1. 104° asymmetric (2 -3 5)/(-1 0 -1) grain boundary in NiSi (structure type MnP) decorated with C interstitials, rank 47 among 147 sites, lowest MLIP energy first, solute density 0.79 nm⁻²: RPBE (remark: not checked against measurements; the solute changed the boundary's structure; may depend on the cell's size) segregation energy from its most stable site in bulk NiSi (negative if bound) -0.34 eV